PBE run on Al6P3As2Sb in C2, (100) surface, 6.0 Å film finished: EA = 5.12 eV
PBEsol run on trigonal Mg₃HgSTe₃ in P3m1, (11-20) surface plane, 8.9 Å film finished: surface energy = 0.25 J/m2
PBE run on cubic Ta in Im-3m, tungsten on a lattice site, 1 in 32 finished: a-axis length = 3.316 Å, average distance from the impurity site to the 8 nearest atoms = 2.829 Å, ΔV/V (per-atom volumes) = -0.406 %
MACE-MPA-0 (machine-learned potential) run on Li2Si in R-3m finished: formation energy from the elements = -0.22 eV per atom
PBE run on rhombohedral cobalt platinum silicide (Co₃PtSi₄) in R3, zinc replacing cobalt, 1 in 12 (remark: doubtful: the average over energy may be far from the value at the Fermi level itself, and can even change the other way) finished: density of electronic states g(E) within roughly 0.4 eV on either side of the Fermi level = 0.386 states/eV per atom
r²SCAN run on orthorhombic In₂AlGaP₃As in Amm2, neutral phosphorus antisite on the arsenic site, 32-atom cell finished: mean radial displacement of the defect's first coordination shell (positive outward) = -0.058 Å, maximum host-atom displacement Δr_max = 0.059 Å
PBE run on monoclinic YInScAlN₄ in Cm, (010) surface plane, 5.3 Å film finished: average nearest-neighbor distance = 1.981 Å, separation of the film's two opposite outermost atomic planes = 3.759 Å, minimum interatomic distance = 1.835 Å
SCAN run on ZrHf5C3N3 in Cm finished: density of electronic states g(E) within roughly 0.4 eV on either side of the Fermi level = 0.228 states/eV per atom, ZrHf₅N₆–ZrHf₅C₆ mixing energy (C2/m endmembers as reference) = -66.51 meV atom⁻¹
Stillinger-Weber (force field) run on monoclinic Zn₈Se₂Te₃S₃ in Pm finished: K0 = 84 GPa
LDA run on α′-Ag₃In, (111) surface plane, 7.2 Å film finished: surface energy = 1.09 J/m2
MACE-MPA-0 (machine-learned potential) run on tetragonal GaBP₂ in P-4m2, (100) surface plane, 15.8 Å film finished: surface energy = 0.69 J/m2
revPBE run on Cu2ZrP2 in P-3m1, (0001) surface, 6.1 Å film (remark: doubtful: it includes the strain energy of another functional's geometry) finished: surface energy = 0.56 J/m2
PBE run on hexagonal intermetallic Ni₇Sn₄ in P-6m2, neutral nickel antisite on the tin site (11-fold site), 33-atom cell (remark: doubtful) finished: total spin moment per cell = 0.492 μ_B, highest spin magnetic moment among all atomic sites = 0.244 μ_B
SevenNet-l3i5 (machine-learned potential) run on tetragonal gallium arsenide (GaAs) in I-4m2, zinc replacing gallium, under -3% of biaxial strain in the (001) plane, 1 in 16 finished: ΔE_sub = 0.16 eV
PET-OMat-S (machine-learned potential) run on trigonal WMoSTe₃ in P3m1, iodine replacing sulfur, 1 in 4 (remark: doubtful: it includes the strain energy of another functional's geometry) finished: ΔE_sub = 1.07 eV
PBEsol run on C40 NbSi₂, (0001) surface plane, 4.4 Å film finished: average nearest-neighbor distance = 2.542 Å, separation of the film's two opposite outermost atomic planes = 2.323 Å, minimum interatomic distance = 2.542 Å